Computed values

Crystal & Symmetry & System & Method & Remark & Result \\
\hline
cubic Sc2O3 & Ia-3 & Al on Sc's site, on the 8a site with 6 O neighbours at a mean 2.12 Å & DFT (r2SCAN) & - & Bader charge of the Al atom (defect charge +2) 2.59 e \\
ordered Mg$_{0.25}$Zn$_{0.75}$Se & P$\bar{4}$3m & Al$_\text{Zn}$, ordered alloy & DFT (r2SCAN) & - & Bader charge of the Al atom (defect charge +1) 2.25 e \\
F-terminated α-Al$_{2}$O$_{3}$(0001) (15.3 F/nm²) & - & top Al atom (originally bonded to 3 O and 3 F) carrying 2 OiPr (the surface has 2 F fewer), A = 1.37 nm² per surface cell & r²SCAN+rVV10 & a state may be metastable & Bader charge of the Al atom 2.60 e; total Bader charge of the ligands -1.64 e; outward displacement of the Al atom 0.15 Å; length of the Al atom's shortest bond to the surface 1.78 Å; number of the Al atom's remaining bonds to the surface 4 \\
α-AlF3(01-12) with one added AlF3 unit & - & added Al atom (originally bonded to 5 F) carrying 3 CH3COO (the surface has 3 F fewer), 1.92 nm² cell & r²SCAN+rVV10 & a state is an ion pair, not a neutral adsorbed molecule; a state may be metastable & Bader charge of the Al atom 2.61 e; total Bader charge of the ligands -2.52 e; outward displacement of the Al atom 1.94 Å; number of the Al atom's remaining bonds to the surface 0 \\